Calculated properties

formula & case & theory & r(Ge-F) at the TS, bond formed [Å] & r(Ge-H) at the TS, bond formed [Å] & r(F-H) at the TS, bond broken [Å] & r‡(Ge-Ge), bond cleaved in the reaction [Å] & lower limit of the imaginary vibrational frequency at the transition state [1/cm] \\
\hline
H-terminated Ge(111) with one H per top-layer Ge atom & etch step (*Ge)3GeBr + HF(g) → (*Ge)2GeBrF + *GeH (HF breaking the Ge-Ge back bond), surface area of 1.25 nm² per cell & r2SCAN+rVV10 & 1.99 & 1.74 & 1.18 & 3.10 & 751 \\